Computed values

compound  space group  case  lab value  theory  mean LTC at 300 K (phonon Boltzmann equation, machine-learned force field) [W/(m·K)]  BTE-calculated κ_latt in the direction of easiest heat flow at 300 K (ML interatomic potential) [W/(m·K)]  smallest principal value of the MLIP-based BTE lattice thermal conductivity tensor at 300 K [W/(m·K)]  MLIP-based Boltzmann-transport lattice thermal conductivity anisotropy (highest/lowest direction) at 300 K  Tr(κL)/3 of the isotope-pure crystal at 300 K from the phonon Boltzmann equation with an ML interatomic potential [W/(m·K)]  average phonon broadening relative to mode frequency at 300 K from the BTE with a machine-learning force field [%]
CuBe2BS4  I-42m, tetragonal  temperature: 300  -  Boltzmann equation in PET-MAD, on a structure that the potential relaxed and DFT didn't  18.30  18.41  18.24  1.01  18.68  0.89
ZnGa2GeN4  I-4, tetragonal  temperature: 300  -  Boltzmann equation in PET-MAD, on a structure that the potential relaxed and DFT didn't  85.44  86.51  83.29  1.04  96.45  0.33
LaRhO3  Cmcm, orthorhombic  temperature: 300  LaRhO3 (GdFeO3 type, Pnma): thermal conductivity = 1.5 W/(m K) (polycrystal, 300 K)  Boltzmann equation in PET-MAD, on a structure that the potential relaxed and DFT didn't  17.96  24.17  12.16  1.99  17.98  1.03
NiAl2O4  P4122, tetragonal  temperature: 300  -  Boltzmann equation in PET-OMat, on a structure that the potential relaxed and DFT didn't  28.42  30.50  27.37  1.11  28.95  0.70